formula, symmetry, method, result
ramsdellite TiO2, -, r2SCAN+rVV10, pressure derivative of the average refractive index (dn/dP) 6.87 10⁻³ per GPa; maximum stress-optic coefficient 22.7 per TPa; highest AO figure of merit for longitudinal acoustic waves 11.51 10⁻¹⁵ s³/kg; highest value of the Brillouin figure n⁷p²/(ρv) 738.1 10⁻⁹ m² s/kg
CsAuS, "Cmcm, No. 63", r²SCAN, pressure derivative of the average refractive index (dn/dP) 55.94 10⁻³ per GPa; maximum stress-optic coefficient 49.92 per TPa; highest AO figure of merit for longitudinal acoustic waves 168.37 10⁻¹⁵ s³/kg; highest value of the Brillouin figure n⁷p²/(ρv) 1280.2 10⁻⁹ m² s/kg
TlInCl2, "Fm-3m, No. 225", r2SCAN+rVV10, pressure derivative of the average refractive index (dn/dP) 47.73 10⁻³ per GPa; maximum stress-optic coefficient 77.49 per TPa; highest AO figure of merit for longitudinal acoustic waves 207.6 10⁻¹⁵ s³/kg; highest value of the Brillouin figure n⁷p²/(ρv) 902.8 10⁻⁹ m² s/kg
NbO2I, "Pnma, No. 62", r2SCAN+rVV10, pressure derivative of the average refractive index (dn/dP) 70.95 10⁻³ per GPa; maximum stress-optic coefficient 84.34 per TPa; highest AO figure of merit for longitudinal acoustic waves 551 10⁻¹⁵ s³/kg; highest value of the Brillouin figure n⁷p²/(ρv) 10407.7 10⁻⁹ m² s/kg
tetragonal BaO2, "I4/mmm, No. 139", r2SCAN+rVV10, pressure derivative of the average refractive index (dn/dP) 4.55 10⁻³ per GPa; maximum stress-optic coefficient 11.15 per TPa; highest AO figure of merit for longitudinal acoustic waves 12.04 10⁻¹⁵ s³/kg; highest value of the Brillouin figure n⁷p²/(ρv) 166 10⁻⁹ m² s/kg
AgCu2TaS4, "P-42m, No. 111", r²SCAN, pressure derivative of the average refractive index (dn/dP) 31.06 10⁻³ per GPa; maximum stress-optic coefficient 35.9 per TPa; highest AO figure of merit for longitudinal acoustic waves 41.53 10⁻¹⁵ s³/kg
Rb2BeSiO4, "F-43m, No. 216", r²SCAN, pressure derivative of the average refractive index (dn/dP) 2.15 10⁻³ per GPa; maximum stress-optic coefficient 1.2 per TPa; highest AO figure of merit for longitudinal acoustic waves 0.29 10⁻¹⁵ s³/kg; highest value of the Brillouin figure n⁷p²/(ρv) 21.8 10⁻⁹ m² s/kg
BeV2O6, C2/c, r2SCAN+rVV10, pressure derivative of the average refractive index (dn/dP) 42.92 10⁻³ per GPa; maximum stress-optic coefficient 33.4 per TPa; highest AO figure of merit for longitudinal acoustic waves 52.69 10⁻¹⁵ s³/kg; highest value of the Brillouin figure n⁷p²/(ρv) 1042.3 10⁻⁹ m² s/kg
KBa2NH2, "R-3m, No. 166", r2SCAN+rVV10, pressure derivative of the average refractive index (dn/dP) 25.22 10⁻³ per GPa; maximum stress-optic coefficient 72.66 per TPa; highest AO figure of merit for longitudinal acoustic waves 48.3 10⁻¹⁵ s³/kg; highest value of the Brillouin figure n⁷p²/(ρv) 907.2 10⁻⁹ m² s/kg
SrGeS2, "P2_1, No. 4", r²SCAN, pressure derivative of the average refractive index (dn/dP) 40.08 10⁻³ per GPa; maximum stress-optic coefficient 34.66 per TPa; highest AO figure of merit for longitudinal acoustic waves 113.74 10⁻¹⁵ s³/kg; highest value of the Brillouin figure n⁷p²/(ρv) 5538.4 10⁻⁹ m² s/kg
tetragonal LiInO2, -, r²SCAN, pressure derivative of the average refractive index (dn/dP) -0.18 10⁻³ per GPa; maximum stress-optic coefficient 6.75 per TPa; highest AO figure of merit for longitudinal acoustic waves 1.58 10⁻¹⁵ s³/kg; highest value of the Brillouin figure n⁷p²/(ρv) 39.5 10⁻⁹ m² s/kg
Cs3BAs2, "C2/c, No. 15", r2SCAN+rVV10, pressure derivative of the average refractive index (dn/dP) 45.19 10⁻³ per GPa; maximum stress-optic coefficient 36.54 per TPa; highest AO figure of merit for longitudinal acoustic waves 91.05 10⁻¹⁵ s³/kg; highest value of the Brillouin figure n⁷p²/(ρv) 1027 10⁻⁹ m² s/kg
CaGeP2S6, "Pc, No. 7", r2SCAN+rVV10, pressure derivative of the average refractive index (dn/dP) 68.39 10⁻³ per GPa; maximum stress-optic coefficient 33.99 per TPa; highest AO figure of merit for longitudinal acoustic waves 168 10⁻¹⁵ s³/kg; highest value of the Brillouin figure n⁷p²/(ρv) 3450 10⁻⁹ m² s/kg
HgIn2S4, "Fd-3m, No. 227", r²SCAN, pressure derivative of the average refractive index (dn/dP) -16.15 10⁻³ per GPa; maximum stress-optic coefficient 39.14 per TPa; highest AO figure of merit for longitudinal acoustic waves 35.23 10⁻¹⁵ s³/kg; highest value of the Brillouin figure n⁷p²/(ρv) 483.3 10⁻⁹ m² s/kg
BaAgSF, "P4/nmm, No. 129", r2SCAN+rVV10, pressure derivative of the average refractive index (dn/dP) 6.09 10⁻³ per GPa; maximum stress-optic coefficient 12.14 per TPa; highest AO figure of merit for longitudinal acoustic waves 4.19 10⁻¹⁵ s³/kg; highest value of the Brillouin figure n⁷p²/(ρv) 158 10⁻⁹ m² s/kg
K3Cu3P2, R-3m, r2SCAN+rVV10, pressure derivative of the average refractive index (dn/dP) 44.56 10⁻³ per GPa; maximum stress-optic coefficient 103.8 per TPa; highest AO figure of merit for longitudinal acoustic waves 188.89 10⁻¹⁵ s³/kg; highest value of the Brillouin figure n⁷p²/(ρv) 1785.1 10⁻⁹ m² s/kg
RbF3, "Pnnm, No. 58", r2SCAN+rVV10, pressure derivative of the average refractive index (dn/dP) 36.35 10⁻³ per GPa; maximum stress-optic coefficient 86.57 per TPa; highest AO figure of merit for longitudinal acoustic waves 106.1 10⁻¹⁵ s³/kg; highest value of the Brillouin figure n⁷p²/(ρv) 742.4 10⁻⁹ m² s/kg
Sr4Ge4SeS7, "P2_1, No. 4", r2SCAN+rVV10, pressure derivative of the average refractive index (dn/dP) 43.56 10⁻³ per GPa; maximum stress-optic coefficient 44.18 per TPa; highest AO figure of merit for longitudinal acoustic waves 170.88 10⁻¹⁵ s³/kg; highest value of the Brillouin figure n⁷p²/(ρv) 8678 10⁻⁹ m² s/kg
RbGeI3, Pna21, r2SCAN+rVV10, pressure derivative of the average refractive index (dn/dP) 193.11 10⁻³ per GPa; maximum stress-optic coefficient 271.39 per TPa; highest AO figure of merit for longitudinal acoustic waves 1707.34 10⁻¹⁵ s³/kg; highest value of the Brillouin figure n⁷p²/(ρv) 14939 10⁻⁹ m² s/kg
Sr2NH, "R-3m, No. 166", r2SCAN+rVV10, pressure derivative of the average refractive index (dn/dP) 15.55 10⁻³ per GPa; maximum stress-optic coefficient 13 per TPa; highest AO figure of merit for longitudinal acoustic waves 22.76 10⁻¹⁵ s³/kg; highest value of the Brillouin figure n⁷p²/(ρv) 718 10⁻⁹ m² s/kg
Zn2PCl, I-42d, r2SCAN+rVV10, pressure derivative of the average refractive index (dn/dP) 9.13 10⁻³ per GPa; maximum stress-optic coefficient 52.4 per TPa; highest AO figure of merit for longitudinal acoustic waves 8.76 10⁻¹⁵ s³/kg; highest value of the Brillouin figure n⁷p²/(ρv) 324.6 10⁻⁹ m² s/kg
TlInSiS4, "I222, No. 23", r2SCAN+rVV10, pressure derivative of the average refractive index (dn/dP) 65.27 10⁻³ per GPa; maximum stress-optic coefficient 32.5 per TPa; highest AO figure of merit for longitudinal acoustic waves 148.71 10⁻¹⁵ s³/kg; highest value of the Brillouin figure n⁷p²/(ρv) 2072.8 10⁻⁹ m² s/kg
RbW2SbO8, "P2/c, No. 13", r2SCAN+rVV10, pressure derivative of the average refractive index (dn/dP) 37.03 10⁻³ per GPa; maximum stress-optic coefficient 42.99 per TPa; highest AO figure of merit for longitudinal acoustic waves 139.1 10⁻¹⁵ s³/kg; highest value of the Brillouin figure n⁷p²/(ρv) 1313.8 10⁻⁹ m² s/kg
CsNaTiO3, "Cmcm, No. 63", r2SCAN+rVV10, pressure derivative of the average refractive index (dn/dP) 7.06 10⁻³ per GPa; maximum stress-optic coefficient 3.4 per TPa; highest AO figure of merit for longitudinal acoustic waves 3.57 10⁻¹⁵ s³/kg; highest value of the Brillouin figure n⁷p²/(ρv) 128.4 10⁻⁹ m² s/kg
K3BAs2, "C2/c, No. 15", r2SCAN+rVV10, pressure derivative of the average refractive index (dn/dP) 27.07 10⁻³ per GPa; maximum stress-optic coefficient 115.62 per TPa; highest AO figure of merit for longitudinal acoustic waves 53.68 10⁻¹⁵ s³/kg; highest value of the Brillouin figure n⁷p²/(ρv) 929 10⁻⁹ m² s/kg
Zn2P2O7, "C2/c, No. 15", r2SCAN+rVV10, pressure derivative of the average refractive index (dn/dP) 7.70 10⁻³ per GPa; maximum stress-optic coefficient 9.3 per TPa; highest AO figure of merit for longitudinal acoustic waves 7.90 10⁻¹⁵ s³/kg; highest value of the Brillouin figure n⁷p²/(ρv) 61.7 10⁻⁹ m² s/kg
Cs2NaBP2, "C2/m, No. 12", r2SCAN+rVV10, pressure derivative of the average refractive index (dn/dP) 33.38 10⁻³ per GPa; maximum stress-optic coefficient 80.12 per TPa; highest AO figure of merit for longitudinal acoustic waves 70.4 10⁻¹⁵ s³/kg; highest value of the Brillouin figure n⁷p²/(ρv) 1684 10⁻⁹ m² s/kg
CaSnO3, Pnma, r²SCAN, pressure derivative of the average refractive index (dn/dP) -3.18 10⁻³ per GPa; maximum stress-optic coefficient 3.34 per TPa; highest AO figure of merit for longitudinal acoustic waves 1.85 10⁻¹⁵ s³/kg; highest value of the Brillouin figure n⁷p²/(ρv) 47.2 10⁻⁹ m² s/kg
CsAgH2, "I4/mcm, No. 140", r2SCAN+rVV10, pressure derivative of the average refractive index (dn/dP) 69.96 10⁻³ per GPa; maximum stress-optic coefficient 82 per TPa; highest AO figure of merit for longitudinal acoustic waves 211.79 10⁻¹⁵ s³/kg; highest value of the Brillouin figure n⁷p²/(ρv) 775.9 10⁻⁹ m² s/kg
KNaMo2O7, P21, r2SCAN+rVV10, pressure derivative of the average refractive index (dn/dP) 18.35 10⁻³ per GPa; maximum stress-optic coefficient 25.3 per TPa; highest AO figure of merit for longitudinal acoustic waves 61.5 10⁻¹⁵ s³/kg; highest value of the Brillouin figure n⁷p²/(ρv) 1195.5 10⁻⁹ m² s/kg
Bi2CdS4, "Fd-3m, No. 227", r²SCAN, pressure derivative of the average refractive index (dn/dP) 0.45 10⁻³ per GPa; maximum stress-optic coefficient 74.31 per TPa; highest AO figure of merit for longitudinal acoustic waves 21.63 10⁻¹⁵ s³/kg; highest value of the Brillouin figure n⁷p²/(ρv) 252.2 10⁻⁹ m² s/kg
Rb2Tl3InCr6O24, "C2/m, No. 12", r2SCAN+rVV10, pressure derivative of the average refractive index (dn/dP) 42.15 10⁻³ per GPa; maximum stress-optic coefficient 28.53 per TPa; highest AO figure of merit for longitudinal acoustic waves 96.43 10⁻¹⁵ s³/kg; highest value of the Brillouin figure n⁷p²/(ρv) 844 10⁻⁹ m² s/kg